Task: estimate the r2SCAN+rVV10 result for O diffusion along the coincidence interface of Cu(111) with two sheets of graphene (matched at 12:13 surface cells, rotated by 16.1°, graphene strained by -1.5% and -1.5%) (remark: the same calculation in r2SCAN missed its lab check; an idealized interface).
Answer: excess energy of O on a substitutional site over the most favorable O configuration there 0.91 eV and energy of O in the interstitial position above its ground-state configuration there 0.00 eV

Q: What does r²SCAN give for oxygen diffusion along the (112̄3)[11̄00] symmetric tilt grain boundary in hexagonal close-packed ruthenium (remark: this method missed its lab check)?
A: The excess energy of O on a substitutional site over the most favorable O configuration there is 0.19 eV and the energy of O in the interstitial position above its ground-state configuration there is 0.00 eV.

Q: What does PBEsol give for O diffusion along the coincidence-site-lattice interface between Mo(110) and N-terminated TiN(111) (matched at 14:13 surface cells, rotated by 0.8°, TiN strained by 0.2% and -2.7%) (remark: the same calculation in r2SCAN missed its lab check; an idealized interface)?
A: The excess energy of O on a substitutional site over the most favorable O configuration there is 0.62 eV and the energy of O in the interstitial position above its ground-state configuration there is 0.00 eV.

Q: What does r²SCAN give for O diffusion along the Σ11 (113)[1-10] symmetric tilt grain boundary in fcc Au (remark: this method missed its lab check)?
A: The excess energy of O on a substitutional site over the most favorable O configuration there is 0.31 eV and the energy of O in the interstitial position above its ground-state configuration there is 0.00 eV.

Task: estimate the r²SCAN result for O diffusion along the Σ13 (320)[001] symmetric tilt grain boundary in fcc Cu (remark: this method missed its lab check).
Answer: excess energy of O on a substitutional site over the most favorable O configuration there 0.12 eV and energy of O in the interstitial position above its ground-state configuration there 0.00 eV